## B2 MgAu [Pm-3m]
PBEsol + Boltzmann transport with electron-phonon scattering results
remark: the same calculation in r2SCAN missed its lab check
phonon-limited electrical resistivity at 295 K: 5.58 μΩ cm
phonon-limited electron mean free path at 295 K, calculated as ρλ divided by the phonon-limited resistivity: 15.6 nm

## amorphous Si3N4 surface with 4.3 NH2 and 4.3 NH groups per nm², O atom (in CO2; bonded to C; accepting 2 H bonds from N) of reacted CO2 (turned into CH2NO2 (with NH2 from the slab, on Si)), adsorbed at an areal density of 0.86/nm²
r²SCAN ΔSCF on r²SCAN+rVV10 geometries results
remark: not checked against measurements; one small patch, and a learned potential made the glass; the surface is metastable, as it has a lower form; other products may be lower
O 1s XPS chemical shift referenced to the O atom bonded to C in the free CO2 molecule: -5.21 eV
initial-state O 1s chemical shift referenced to C-bonded O in the free CO2 molecule: -3.03 eV
screening contribution to the O 1s binding energy shift with respect to O bound to C in gaseous CO2: -2.18 eV

## PH3(ads) → PH2(ads) + H(ads) on NiAl(110) with mixed Al/Ni termination
rev-vdW-DF2 results
stretched P-H bond length in the TS geometry (bond breaking): 1.93 Å
rigid-slab imaginary frequency at the first-order saddle point, given as a positive number: 446 cm-1
Bader charge on the adsorbate in the transition state (net): -0.25 e
ZPE correction to Ea,fwd: -0.10 eV

## AlH2(N(CH3)2) adsorbed on Al-terminated RuAl(100)
detailed balance with unit sticking on rev-vdW-DF2 results
remark: this method missed its lab check on binding energies
log₁₀ of the desorption rate coefficient in s⁻¹ at 200 °C: -9.7
log₁₀ of the desorption rate coefficient in s⁻¹ at 300 °C: -4.8
log₁₀ of the desorption rate coefficient in s⁻¹ at 400 °C: -1.4

## YAG (yttrium aluminum garnet), yttrium-site zirconium, each chemical potential set to the energy per atom of the pure element
r²SCAN with HSE06 band edges results
remark: not checked against measurements
E_form (EF at midgap): 0.34 eV
preferred defect charge q with the electron chemical potential at mid-gap: 1 e

## MoO2(HBr)(NH2)Br on β-Mo2N(001) with both Mo and N atoms in the terminating layer
rev-vdW-DF2 results
remark: some starts fell apart, so it may be short-lived
length of the Mo–N bond in the adsorbed state: 2.17 Å
length of the N–H bond in the adsorbed state: 1.02 Å
longest Mo-O bond length in the adsorbate: 1.87 Å

## solid HfF4 [C2/c], etch reaction HfF4(s) + 2 CH3OH(g) → HfF2(OCH3)2(g) + 2 HF(g)
HSE06-D3(BJ)//r²SCAN+rVV10 results
remark: only r2SCAN+rVV10 has a lab check's verdict
overall energy of reaction per atom etched: 3.10 eV

## TiSi2 [Cmcm], randomly placed interstitial O atoms, 3.0 per 100 lattice sites, atoms at rest, averaged over directions
LDA + Kubo-Greenwood on PBEsol geometries results
remark: not checked against measurements
electrical resistivity in the T → 0 limit: 89.3 μΩ cm
residual resistivity per unit defect concentration: 29 μΩ cm per % of sites

## α-cristobalite SiO2(101) slab terminated by 2.4 Me3SiO and 2.4 OH groups per nm² of surface, C atom (in C5H8O2; bonded to 3 H and C; one of 2 alike) of reacted acetylacetone (enol) (turned into C6H11O2 (with CH3 from the slab, on Si)), adsorbed at an areal density of 0.61/nm²
r²SCAN on r²SCAN+rVV10 geometries results
remark: one of several forms of this termination; other products may be lower
ground-state q_Bader(C): 0.01 e
final-state Bader charge of C, including the core-hole charge: -1.14 e
screening electrons gained by the adsorbate with the core hole (Bader count, which overstates charge transfer): 0.13
highest minus lowest initial-state C 1s core-level shift (CLS) among like atoms: 0.29 eV

## SiH2I2 adsorbate on a hydroxylated TiO2(001) anatase surface with a terminal OH coverage of 4.7 per nm², coverage 0.78 per nm², reacted: split into SiH2I (on O) and I (on Ti), 1 I-Si bond opened
r²SCAN+rVV10 results
remark: not checked against measurements; the real surface's reconstruction is left out; other products may be lower
reactive adsorption energy E_ads vs. gas-phase adsorbate (more negative = stronger binding): -1.28 eV

## defect of charge +2 consisting of holes self-trapped as a peroxide in an amorphous oxide of indium, gallium and zinc in the atomic ratio 3:2:1
DFT-r2SCAN results
remark: a learned potential made the glass; not checked against measurements, and a related check on crystals missed
inter-site SD of the +2/0 charge transition level (CTL) for sites at the top of the VB: 0.15 eV
VBM-referenced (+2/0) transition level standard deviation over sites at the upper edge of the valence band: 0.16 eV

## IrBaP [P2_13], at the r2SCAN equilibrium geometry
r²SCAN with spin–orbit coupling + Boltzmann transport with a constant mean free path results
remark: the same calculation in r2SCAN missed its lab check
ordinary Hall effect (OHE) coefficient at 295 K (weak field, negative for electrons): 9.10 ×10⁻¹⁰ m³/C

## the gas-phase dissociative electron attachment e⁻ + ZrCl3(OiPr) → ZrCl3 + OiPr⁻
r²SCAN-D4//ωB97X-D3(BJ) results
remark: not checked against measurements
0 K thermochemical threshold energy: 3.28 eV

## N-doped amorphous Ga-Zn-O (one N_O, Ga:Zn = 2:1), O site, d(Ga–O) = 1.84, 1.86, 1.87 Å in the defect-free cell, EF = E_CBM, chemical potentials from ½N2 and ½O2
HSE06 (relaxed in HSE06) results
remark: a learned potential made the glass; not checked against measurements, and a related check on crystals missed; one site in one model
defect formation energy E^f[X^q] for q = +1: 6.13 eV
defect formation energy E^f[X^q] for q = 0: 4.61 eV
defect formation energy E^f[X^q] for q = -1: 2.90 eV

## P42/nmc La:ZrO2 (6.25% La on the cation sublattice, 1.56% compensating V_O on the O sublattice, dopants filling adjacent (010) cation planes in sequence, indexed in the polar-phase cell), Zr30La2O63 supercell, cell shape and volume relaxed to zero stress
DFT-r2SCAN results
remark: the same calculation in r2SCAN+rVV10 missed its lab check
energy above the polar orthorhombic phase (Pca2_1): 12.3 meV per formula unit

## one C dopant at a first-layer Ru lattice site of the Ru(10-10) slab, C moves off-site on relaxation
BEEF-vdW on rescaled rev-vdW-DF2 geometries results
remark: the same calculation in rev-vdW-DF2 missed its lab check on pure metals
substitutional incorporation energy (C supplied by gaseous CH4 minus 2 H2, displaced Ru going to crystalline Ru): 2.53 eV
solute segregation energy (zero at the corresponding site 4.6 Å deep, negative where this site is more stable): -2.02 eV

## amorphous indium gallium zinc oxide with an atomic ratio of In:Ga:Zn = 3:1:1, O atom (bonded to 2 In and 1 Ga; 3.85 Å from the defect) at interstitial H (charge -1; as a hydroxyl; nearest metals In at 2.7 Å, In at 2.7 Å, In at 3.0 Å, In at 3.3 Å and In at 3.5 Å)
HSE06 on r²SCAN geometries results
remark: such values missed their lab check; a learned potential made the glass; it may ionize in a larger cell; metals trap two of the electrons, and in HSE06 such forms are almost never as stable as charge +1
nuclear quadrupole coupling constant C_Q of ¹⁷O: 3.57 MHz

## surface decomposition of CH3NHCH* to CH3NHC* + H* on the Si termination of CoSi2(111)
rev-vdW-DF2 results
stretched C-H bond length in the TS geometry (bond breaking): 1.44 Å
rigid-slab imaginary frequency at the first-order saddle point, given as a positive number: 641 cm-1
Bader charge on the adsorbate in the transition state (net): -0.59 e
ZPE correction to Ea,fwd: -0.16 eV

## dissociation of Al(CH3CH(CH2)CH3)3Cl* into Al(CH3CH(CH2)CH3)2Cl* and CH3CH(CH2)CH3* on Al/Co-terminated CoAl(110)
rev-vdW-DF2 results
remark: this method missed its lab check; an earlier saddle may be higher
transition-state energy relative to the adsorbed reactant: 0.47 eV

## Ru in place of one Ti atom 4.2 Å below the Al-terminated γ-TiAl(110) surface, indices of the four-atom cell
RPBE on rescaled rev-vdW-DF2 geometries results
remark: the same calculation in rev-vdW-DF2 missed its lab check on pure metals
reaction energy ΔE for host + Ru(s) → Ru-substituted host + Ti(s): -0.02 eV

## beta-gallia [C2/m], lithium in an interstitial position, charge +1, atom: O with 1 Li at 1.75 Å and 3 Ga at 1.89 to 1.99 Å, 1.8 Å from the defect
DFT-r2SCAN results
O Bader charge q (ground state): -1.35 e
Bader charge difference Δq of O (defective minus pristine crystal): -0.05 e

## aluminium nitride (AlN), nitrogen-hydrogen pair (N(i)–H(i)), charge 0, atom: N with 1 H at 1.03 Å, 1 N at 1.46 Å and 2 Al at 1.81 to 1.87 Å, part of the defect
PBEsol ΔSCF on r²SCAN geometries results
remark: such values missed their lab check
N 1s BE shift vs. pristine crystal: 1.60 eV

## α-aluminium oxide [R-3c], hydrogen-vacancy pair (H(i)–V(O)), net charge -1 e
DFT-r2SCAN results
remark: such values missed their lab check
initial-state O 1s core-level binding-energy shift relative to the perfect crystal (single atom 2.8 Å from the defect center, lower value of the 2 inequivalent sites at that distance): -0.64 eV
initial-state chemical shift of the oxygen 1s binding energy, referenced to the perfect lattice, for the atom with the higher value of 2 distinct kinds lying 2.8 Å from the centre of the defect: -0.31 eV
O 1s binding energy shift relative to defect-free bulk in the initial-state approximation (single atom 3.3 Å from the defect centre): -0.79 eV
O 1s binding energy shift relative to defect-free bulk in the initial-state approximation (single atom 3.8 Å from the defect centre): -1.11 eV

## dissociative electron attachment to gas-phase SnCl(NH2) yielding Cl⁻ and Sn(NH2)
r²SCAN-D4//ωB97X-D3(BJ) results
remark: not checked against measurements
0 K thermochemical threshold energy: 0.56 eV